First-principles data

Crystal, Space group, Case, Functional, Remark, Result
LiCuO2, C2/m, -, r2SCAN+U+rVV10, -, volume 9.3 A^3/atom
CrMnFeAl3Si3 (100) surface, C2/m, nonmagnetic calculation, DFT (r2SCAN), -, E_surf 2.04 J/m²
ZnGaF5, C2/c, -, HSEsol, -, computed minimum direct energy gap 6.61 eV; computed band gap including spin-orbit coupling 6.55 eV; crystallographic density Dx 4.62 g/cm³; energy above the lowest-energy combination of other phases 51 meV per atom
Zn4Re2Te5O26, R-3, -, r2SCAN+rVV10, -, crystallographic density Dx 6.20 g/cm³; cohesive energy (E_coh) 4.28 eV per atom
Ba8SnO6, Amm2, -, DFT (r2SCAN), -, net spin moment 0.00 μ_B/atom
Nb3Si5As, C2, -, RPBE, −0.03 eV and −0.08 eV on other faces, RPBE-calculated hydrogen adsorption energy ΔE_H* -0.30 eV
LuYO3, P63/mmc, -, r2SCAN+rVV10, -, volume 14.5 A^3/atom
monocalcium aluminate (CaAl2O4), R-3m, -, hybrid DFT (HSE06), -, computed minimum direct energy gap 4.13 eV
Sr4Zn3Si20, Pm-3n, (211) surface, DFT (r2SCAN), -, E_surf 0.92 J/m²
BiSe, Cmcm, -, r2SCAN+D4, -, computed band gap 0.00 eV
HfReN3, Cmcm, (011) surface, DFT (r2SCAN), -, work function φ 4.90 eV
MnNi3Al4 (130) surface, Cmmm, -, DFT (r2SCAN), -, E_surf 1.75 J/m²
NiZrW3O12 (01-12) surface, R-3, slab: large, the study of adsorption in HSE06+D4 (starting from r2SCAN's structures), -, HSE06-D4 adsorption energy of OH 1.49 eV
Ba6Mg2CrTaMo2O18, Immm, -, r2SCAN+U, -, net spin moment 0.00 μ_B/atom
Ra5Hg3Sb, P21/c, -, r2SCAN+D4, -, volume 44.0 A^3/atom
InAl3Sb4, Pmn21, -, r2SCAN+rVV10, -, volume 30.4 A^3/atom
Mg2HfTiN4 (111) surface, P2/m, slab: large, the study of adsorption in HSE06+D4 (starting from r2SCAN+rVV10's structures), -, HSE06-D4 adsorption energy of CO -0.94 eV
Mg6Zn5In2Sb2O18F2, I-4, -, DFT (r2SCAN), -, net spin moment 0.00 μ_B/atom
tetragonal pentamolybdenum trisilicide (301) surface, -, -, DFT (r2SCAN), -, E_surf 2.64 J/m²
SrCaI4, P212121, -, hybrid DFT (HSE06), -, computed band gap 4.78 eV
In2SbP, I-42d, calcium dopant on an indium site (Ca_{In}), "the study of a defect (r2SCAN, against HSE06's band edges)", -, "defect formation energy (DFE) with EF at the center of the band gap, under defect-favoring growth conditions 1.55 eV"
ScGa(BO3)2, R-3, -, DFT (r2SCAN), -, crystallographic density Dx 4.15 g/cm³; energy above the lowest-energy combination of other phases -1 meV per atom; cohesive energy (E_coh) 6.41 eV per atom
GaAl, Cmcm, -, DFT (r2SCAN), -, net spin moment 0.00 μ_B/atom
Hf2AlN MAX phase, -, compare: mixture, DFT (LDA), -, LDA equilibrium volume 15.05 A^3/atom; LDA-calculated formation enthalpy ΔHf at 0 K -1.279 eV per atom
Zn2SbI, I-42d, -, hybrid DFT (HSE06), -, computed minimum direct energy gap 2.13 eV; computed band gap including spin-orbit coupling 1.86 eV
RhAg3, Cmmm, no spin, DFT (r2SCAN), -, E_form 0.17 eV per atom
FeSi64, P-43m, hydrogen interstitial (H_{i}), DFT (r2SCAN), -, H binding energy (one added atom) -0.97 eV; excess volume of the cell with one added H atom over the pristine cell 7.0 Å³; change in total magnetization of the cell upon insertion of one H atom 1 μB
Ba4As2Te, I-42d, -, r2SCAN+rVV10, -, net spin moment 0.00 μ_B/atom
CaMgGe3, Pm-3n, -, DFT (r2SCAN), -, net spin moment 0.00 μ_B/atom
Ni2Pt, Immm, -, DFT (r2SCAN), -, volume 12.3 A^3/atom
Mg17AlTe18, P2/m, -, hybrid DFT (HSE06), -, computed band gap including spin-orbit coupling 2.74 eV
CuV2O5, P-1, -, r2SCAN+U, -, net spin moment 0.12 μ_B/atom